Calculated properties

At the r2SCAN+rVV10 level, Y2LaNa3Se6 [C2/m] shows a hole effective mass perpendicular to the ab plane of 0.95 m_e, a m*_h,b of 1.4 m_e and a hole effective mass along a of 1.4 m_e. According to r2SCAN meta-GGA, Rh5NbHf2 [Pbam] has an unsigned quadrupole coupling constant (QCC) of Nb of 41.1 MHz and a highest pure quadrupole resonance frequency of niobium of 6.64 MHz.